rev-vdW-DF2 on r2SCAN+rVV10 geometries predicts that the reaction Si-CH3 + H2S → Si-SH + CH4 of one molecule with one Si-CH3 bond in OSG (SiCOH) with two methyl groups per three Si atoms (modeled as Si27C18O45H54) (at one 1.83 Å bond picked for a low transition state, with the attacked Si bonded to 3 O and 1 C, and the leaving C to 3 H and 1 Si at angles of 111°, 111° and 111° to the bond) (remark: not checked against measurements; the glass is a bond-switching model) has an insertion energy of the intact molecule from the gas phase to a site beside the bond in the empty glass of -0.11 eV.

r2SCAN+rVV10 gives the reaction Ti-O + H2O → Ti-OH + H-O of one molecule with one Ti-O bond in non-crystalline TiO2 (at one 1.77 Å bond picked as typical, with the attacked Ti bonded to 6 O, and the leaving O to 2 Ti at an angle of 155° to the bond) (remark: not checked against measurements; a learned potential made the glass; other bonds change too; the search is unsure in glasses with a metal) an insertion energy of the intact molecule from the gas phase to a site beside the bond in the empty glass of 0.14 eV.

r2SCAN on r2SCAN+rVV10 geometries gives the reaction P-O + HF → P-F + H-O of one molecule with one P-O bond in BPSG oxide with atomic ratios B/Si = 3/14 and P/Si = 2/14 (simulation cell Si28B6P4O75) (at one 1.57 Å bond picked as typical, with the attacked P bonded to 4 O, and the leaving O to 1 P and 1 Si at an angle of 134° to the bond) (remark: not checked against measurements; the glass is a bond-switching model) an insertion energy of the intact molecule from the gas phase to a site beside the bond in the empty glass of -0.51 eV.

rev-vdW-DF2 on r2SCAN+rVV10 geometries predicts that the reaction Si-O + HCl → Si-Cl + H-O of one molecule with one Si-O bond in amorphous SiO2 with one OH group to six Si (modelled as Si36O75H6) (at one 1.64 Å bond picked as typical, with the attacked Si bonded to 4 O, and the leaving O to 2 Si at an angle of 132° to the bond) (remark: not checked against measurements; the glass is a bond-switching model; includes a lasting rearrangement of the glass) has an insertion energy of the intact molecule from the gas phase to a site beside the bond in the empty glass of -0.22 eV.

PBE0-D3(BJ) on r2SCAN+rVV10 geometries predicts that the reaction Si-O + H2O → Si-OH + H-O of one molecule with one Si-O bond in non-crystalline SiO2 (at one 1.62 Å bond picked as typical, with the attacked Si bonded to 4 O, and the leaving O to 2 Si at an angle of 128° to the bond) (remark: not checked against measurements; a learned potential made the glass) has an insertion energy of the intact molecule from the gas phase to a site beside the bond in the empty glass of -0.26 eV.

r2SCAN on r2SCAN+rVV10 geometries gives the reaction Si-CH3 + NH3 → Si-NH2 + CH4 of one molecule with one Si-CH3 bond in non-crystalline SiCN hydrogenated to 39 at.% H (cell formula Si36N22C28H54) (at one 1.85 Å bond picked for a low product, with the attacked Si bonded to 2 N and 2 C, and the leaving C to 3 H and 1 Si at angles of 108°, 110° and 114° to the bond) (remark: not checked against measurements; the glass is a bond-switching model) an insertion energy of the intact molecule from the gas phase to a site beside the bond in the empty glass of -0.10 eV.

rev-vdW-DF2 on r2SCAN+rVV10 geometries gives the reaction Si-F + HCl → Si-Cl + HF of one molecule with one Si-F bond in Si36F8O68 model of FSG (SiOF) containing 7 atom % F (at one 1.58 Å bond picked as typical, with the attacked Si bonded to F at 1.58, O at 1.60, O at 1.60 and O at 1.63 Å, and the leaving F to 1 Si) (remark: not checked against measurements; the glass is a bond-switching model) an insertion energy of the intact molecule from the gas phase to a site beside the bond in the empty glass of -0.19 eV.

r2SCAN+rVV10 gives the reaction Si-H + H2O → Si-OH + H2 of one molecule with one Si-H bond in amorphous SiN:H containing 20 at.% hydrogen (modeled as Si44N62H26) (at one 1.48 Å bond picked as typical, with the attacked Si bonded to H at 1.48, N at 1.74, N at 1.75 and N at 1.78 Å, and the leaving H to 1 Si) (remark: not checked against measurements; the glass is a bond-switching model) an insertion energy of the intact molecule from the gas phase to a site beside the bond in the empty glass of -0.71 eV.

rev-vdW-DF2 on r2SCAN+rVV10 geometries gives the reaction Si-O + HBr → Si-Br + H-O of one molecule with one Si-O bond in organosilicate glass (SiCOH) with CH2 as a quarter of its bridges (modelled as Si32C16O48H32) (at one 1.62 Å bond picked as typical, with the attacked Si bonded to 4 O, and the leaving O to 2 Si at an angle of 136° to the bond) (remark: not checked against measurements; the glass is a bond-switching model) an insertion energy of the intact molecule from the gas phase to a site beside the bond in the empty glass of 0.40 eV.

PBE0-D3(BJ) on r2SCAN+rVV10 geometries predicts that the reaction Si-O + HF → Si-F + H-O of one molecule with one Si-O bond in non-crystalline SiOₓ of composition x = 1.5 (Si44O66 cell) (at one 1.63 Å bond picked as typical, with the attacked Si bonded to 3 O and 1 Si, and the leaving O to 2 Si at an angle of 137° to the bond) (remark: not checked against measurements; the glass is a bond-switching model) has an insertion energy of the intact molecule from the gas phase to a site beside the bond in the empty glass of -0.45 eV.

PBE0-D3(BJ) on r2SCAN+rVV10 geometries predicts that the reaction Si-C + HF → Si-F + H-C of one molecule with one Si-C bond in hydrogen-free a-SiOC containing 9 at.% carbon (Si42C10O64 cell) (at one 1.89 Å bond picked as typical, with the attacked Si bonded to 2 O and 2 C, and the leaving C to 4 Si at angles of 84°, 103° and 112° to the bond) (remark: not checked against measurements; the glass is a bond-switching model) has an insertion energy of the intact molecule from the gas phase to a site beside the bond in the empty glass of 0.27 eV.

rev-vdW-DF2 on r2SCAN+rVV10 geometries predicts that the reaction Si-CH3 + H2 → Si-H + CH4 of one molecule with one Si-CH3 bond in amorphous hydrogenated silicon carbide (a-SiC:H) containing 42 at.% hydrogen (Si40C44H60 model) (at one 1.89 Å bond picked for a low transition state, with the attacked Si bonded to 3 C and 1 Si, and the leaving C to 3 H and 1 Si at angles of 107°, 107° and 119° to the bond) (remark: not checked against measurements; the glass is a bond-switching model) has an insertion energy of the intact molecule from the gas phase to a site beside the bond in the empty glass of 0.36 eV.